First-principles data

- GaBaAg2Te4 [I-42m]: r²SCAN shear modulus 14 GPa, Young's modulus 38 GPa
- Cs4Si5 [I4]: HSE computed least direct gap 1.64 eV
- Li10Hg2S7 [Fmm2]: r²SCAN net magnetic moment 0.0 μB/atom
- LuNaCs2F6 [Fm-3m]: HSE formation energy -3.4 eV/atom
- LaYCoAlO6 [P21]: r2SCAN+U volume 11 Å³/atom
- Pb2LiNaF6 [R3]: r2SCAN+rVV10 formation energy -2.8 eV/atom
- SnCdTl2Te4 [I-42m]: r2SCAN+rVV10 density 7.27 g/cm³, energy above competing phases -16 meV/atom, cohesive energy 2.80 eV/atom
- Sr3H5 [P6_3/mcm]: r²SCAN net magnetic moment 0.1 μB/atom
- ZrIr [P63/mmc]: GGA-PBE density 11.68 g/cm³, energy above competing phases 113 meV/atom, cohesive energy 7.53 eV/atom, states at Fermi level 0.58 per eV per atom
- Sn2SeS [Pmc21]: r2SCAN+rVV10 density 5.58 g/cm³, energy above competing phases 5 meV/atom, cohesive energy 3.67 eV/atom
- Li3As (trilithium arsenide) [P6_3/mmc]: r²SCAN density 2.49 g/cm³, energy above competing phases -115 meV/atom, cohesive energy 2.72 eV/atom; vs lab value: density 2.42 g/cm³ (hexagonal, calculated from crystal structure)
- AlInSiS4 [P-42c]: r²SCAN formation energy -0.9 eV/atom